DFT-PBEsol predicts that In$_3$GaAl$_2$N$_6$ in P3m1 ((11$\bar{2}$0) in-plane biaxial strain of -1.2%) has a mean electron effective mass of 0.12 electron masses.

DFT-PBEsol gives ordered CdS$_{0.625}$Se$_{0.375}$ in P3m1 a mean electron effective mass of 0.08 electron masses.